Cu2CdSiSe2Te2 (Fmm2) | DFT-PBEsol | VRH shear modulus G 23.63 GPa | VRH Young's modulus 62.85 GPa | Poisson's ratio (Voigt–Reuss–Hill average) 0.330
Zn6RuFe (Cmcm) | PET-OMat-S (machine-learned potential) (remark: not the ground state) | VRH shear modulus G 57.17 GPa | VRH Young's modulus 148.5 GPa | frequency of the highest optical mode at Γ in the computed cell 251.1 cm-1 | energy of mixing ΔE_mix (reference states: RuZn3 and FeZn3, both in space group I4/mmm) -7.047 meV per atom | Poisson's ratio (Voigt–Reuss–Hill average) 0.298 | aggregate compressional wave velocity VP 4.907 km/s
RuMo2V3 (Cmmm) | PET-MAD-S 1.6 (machine-learned potential) | VRH shear modulus G 87.52 GPa | VRH Young's modulus 225.5 GPa | Poisson's ratio (Voigt–Reuss–Hill average) 0.288 | aggregate compressional wave velocity VP 5.768 km/s | polycrystalline transverse sound velocity 3.146 km/s | elastic Debye temperature θD 433.9 K
Sn4Al2Sr3 (C2/m) | MACE-MPA-0 (machine-learned potential) | VRH shear modulus G 17.85 GPa | VRH Young's modulus 46.08 GPa | Poisson's ratio (Voigt–Reuss–Hill average) 0.291 | aggregate compressional wave velocity VP 3.516 km/s | polycrystalline transverse sound velocity 1.910 km/s | elastic Debye temperature θD 204.5 K
Al5AsSb4 (Imm2) | MACE-MPA-0 (machine-learned potential) | VRH shear modulus G 25.99 GPa | VRH Young's modulus 67.39 GPa | Poisson's ratio (Voigt–Reuss–Hill average) 0.296 | Vickers hardness HV from an empirical formula 3.925 GPa | aggregate compressional wave velocity VP 4.699 km/s | polycrystalline transverse sound velocity 2.528 km/s
TiIrO4 (I41md) | DFT-r2SCAN | VRH shear modulus G 91.70 GPa | VRH Young's modulus 246.6 GPa | C11 504.8 GPa | C12 51.53 GPa | C13 223.2 GPa | C33 376.2 GPa
ScLiNaSbS4 (P2/m) | DFT-r2SCAN | VRH shear modulus G 34.31 GPa | VRH Young's modulus 84.58 GPa | energy of mixing ΔE_mix (reference states: Na2ScSbS4 and Li2ScSbS4, both in space group P2/m) -1.405 meV per atom | Poisson's ratio (Voigt–Reuss–Hill average) 0.232 | aggregate compressional wave velocity VP 5.449 km/s | polycrystalline transverse sound velocity 3.217 km/s
RbPbTlBr6 (P312) | DFT-PBEsol | VRH shear modulus G 3.21 GPa | VRH Young's modulus 8.72 GPa | C11 20.86 GPa | C12 14.69 GPa | C13 7.79 GPa
InCo2Ti2 (P4/mbm) | SevenNet-0 (machine-learned potential) | VRH shear modulus G 33.47 GPa | VRH Young's modulus 92.59 GPa | C11 186.5 GPa | C12 94.54 GPa | C13 114.9 GPa | C33 164.9 GPa
ZnMgSr4Sb2As2 (Cm) | MACE-MPA-0+D3(BJ) (machine-learned potential) | VRH shear modulus G 21.54 GPa | VRH Young's modulus 55.03 GPa | frequency of the highest optical mode at Γ in the computed cell 258.9 cm-1 | energy of mixing ΔE_mix (reference states: Sr4MgZnSb4 and Sr4MgZnAs4, both in space group Cm) 8.232 meV per atom | Poisson's ratio (Voigt–Reuss–Hill average) 0.277 | aggregate compressional wave velocity VP 3.852 km/s
AuRb2Cl (R-3m) | PET-MAD-S 1.6 (machine-learned potential) | VRH shear modulus G 7.24 GPa | VRH Young's modulus 18.34 GPa | C11 21.79 GPa | C12 6.06 GPa | C13 10.64 GPa | C33 19.81 GPa
InSe2 (C2/m) | r2SCAN+D3(BJ) | VRH shear modulus G 14.36 GPa | VRH Young's modulus 37.59 GPa | Poisson's ratio (Voigt–Reuss–Hill average) 0.309
Cu4BaP2 (C2/m) | PET-OMat-S (machine-learned potential) | VRH shear modulus G 32.45 GPa | VRH Young's modulus 84.16 GPa | Poisson's ratio (Voigt–Reuss–Hill average) 0.297 | aggregate compressional wave velocity VP 4.280 km/s | polycrystalline transverse sound velocity 2.301 km/s | elastic Debye temperature θD 294.3 K
Ru2Ba3O8 (R-3m) | CHGNet 0.3.0 (machine-learned potential) | VRH shear modulus G 12.53 GPa | VRH Young's modulus 34.71 GPa | C11 56.11 GPa | C12 40.67 GPa | C13 41.84 GPa | C33 112.1 GPa
Re2SSe3 (P-1) | PET-MAD-S 1.6+D3(BJ) (machine-learned potential) | VRH shear modulus G 27.54 GPa | VRH Young's modulus 68.67 GPa | Poisson's ratio (Voigt–Reuss–Hill average) 0.247
Ag8Ga2Sb (C2/m) | DFT-r2SCAN | VRH shear modulus G 22.88 GPa | VRH Young's modulus 63.34 GPa | frequency of the highest optical mode at Γ in the computed cell 145.4 cm-1 | Poisson's ratio (Voigt–Reuss–Hill average) 0.384 | aggregate compressional wave velocity VP 3.574 km/s | polycrystalline transverse sound velocity 1.551 km/s
SnVO4 (Cmmm) | DFT-HSE06 | VRH shear modulus G 122.9 GPa | VRH Young's modulus 315.6 GPa | maximum spin magnetic moment on a single atom 0.876 Bohr magnetons | Poisson's ratio (Voigt–Reuss–Hill average) 0.284 | aggregate compressional wave velocity VP 8.251 km/s | polycrystalline transverse sound velocity 4.533 km/s
WNb3 (R-3m) | PET-MAD-S 1.6 (machine-learned potential) | VRH shear modulus G 33.89 GPa | VRH Young's modulus 94.07 GPa | C11 186.3 GPa | C12 125.5 GPa | C13 112.0 GPa | C33 188.2 GPa
Ta3NbNi12 (Immm) | MACE-MPA-0 (machine-learned potential) | VRH shear modulus G 100.1 GPa | VRH Young's modulus 261.1 GPa | frequency of the highest optical mode at Γ in the computed cell 239.7 cm-1 | energy of mixing ΔE_mix (reference states: TaNi3 and NbNi3, both in space group I4/mmm) -2.946 meV per atom | Poisson's ratio (Voigt–Reuss–Hill average) 0.304 | aggregate compressional wave velocity VP 5.656 km/s
AlCaF6 (Fm-3m) | SevenNet-0 (machine-learned potential) | VRH shear modulus G 22.12 GPa | VRH Young's modulus 58.60 GPa | C11 127.9 GPa | C12 19.59 GPa | C44 10.91 GPa | Poisson's ratio (Voigt–Reuss–Hill average) 0.325
AlGaNAs (P2221) | PET-OMAD-S (machine-learned potential) | VRH shear modulus G 52.02 GPa | VRH Young's modulus 134.0 GPa | Poisson's ratio (Voigt–Reuss–Hill average) 0.288 | Vickers hardness HV from an empirical formula 7.855 GPa | aggregate compressional wave velocity VP 6.035 km/s | polycrystalline transverse sound velocity 3.294 km/s
PtZrSe4 (C2/m) | PET-MAD-S 1.6+D3(BJ) (machine-learned potential) | VRH shear modulus G 14.18 GPa | VRH Young's modulus 37.07 GPa | Poisson's ratio (Voigt–Reuss–Hill average) 0.307
Pd8Ru (I4/mmm) | PET-OMat-S (machine-learned potential) | VRH shear modulus G 53.95 GPa | VRH Young's modulus 144.6 GPa | C11 246.7 GPa | C12 84.15 GPa | C13 126.8 GPa | C33 186.9 GPa
Cu3Ti3Ta (P6mm) | PET-OMAD-S (machine-learned potential) | VRH shear modulus G 63.17 GPa | VRH Young's modulus 164.4 GPa | frequency of the highest optical mode at Γ in the computed cell 303.1 cm-1 | energy of mixing ΔE_mix (reference states: Ta4Cu3 and Ti4Cu3, both in space group P6/mmm) 6.194 meV per atom | Poisson's ratio (Voigt–Reuss–Hill average) 0.301 | aggregate compressional wave velocity VP 5.095 km/s
WMoCrC3 (P3m1) | MACE-MPA-0 (machine-learned potential) | VRH shear modulus G 155.6 GPa | VRH Young's modulus 405.8 GPa | C11 584.0 GPa | C12 231.6 GPa | C13 205.7 GPa | C33 654.3 GPa
ZnSc2 (Pnma) | PET-OMAD-S (machine-learned potential) | VRH shear modulus G 37.86 GPa | VRH Young's modulus 95.19 GPa | Poisson's ratio (Voigt–Reuss–Hill average) 0.257 | aggregate compressional wave velocity VP 5.177 km/s | polycrystalline transverse sound velocity 2.960 km/s | elastic Debye temperature θD 361.4 K
HAlTeO5 (C2/c) | DFT-r2SCAN | VRH shear modulus G 43.78 GPa | VRH Young's modulus 108.9 GPa | Poisson's ratio (Voigt–Reuss–Hill average) 0.243 | aggregate compressional wave velocity VP 5.511 km/s | polycrystalline transverse sound velocity 3.210 km/s | elastic Debye temperature θD 469.6 K
Cd3Mg2STe4 (Imm2) | SevenNet-0 (machine-learned potential) | VRH shear modulus G 10.76 GPa | VRH Young's modulus 29.35 GPa | Poisson's ratio (Voigt–Reuss–Hill average) 0.364 | aggregate compressional wave velocity VP 3.282 km/s | polycrystalline transverse sound velocity 1.520 km/s | elastic Debye temperature θD 158.8 K
V5FeC2 (Pmn21) | SevenNet-0 (machine-learned potential) | VRH shear modulus G 56.87 GPa | VRH Young's modulus 157.8 GPa | frequency of the highest optical mode at Γ in the computed cell 575.2 cm-1 | energy of mixing ΔE_mix (reference states: V3C and Fe3C, both in space group Pnma) -29.04 meV per atom | Poisson's ratio (Voigt–Reuss–Hill average) 0.387 | aggregate compressional wave velocity VP 6.893 km/s
SrCa3Rh (P-1) | MACE-MPA-0 (machine-learned potential) | VRH shear modulus G 10.52 GPa | VRH Young's modulus 27.25 GPa | Poisson's ratio (Voigt–Reuss–Hill average) 0.295 | aggregate compressional wave velocity VP 3.556 km/s | polycrystalline transverse sound velocity 1.917 km/s | elastic Debye temperature θD 192.9 K
Sc4As3Se (Pm-3m) | MACE-MPA-0 (machine-learned potential) | VRH shear modulus G 60.18 GPa | VRH Young's modulus 145.7 GPa | C11 199.7 GPa | C12 25.78 GPa | C44 46.86 GPa | Poisson's ratio (Voigt–Reuss–Hill average) 0.210
YHBrI (P-3m1) | rVV10 | VRH shear modulus G 17.08 GPa | VRH Young's modulus 43.09 GPa | C11 88.60 GPa | C12 23.97 GPa | C13 9.89 GPa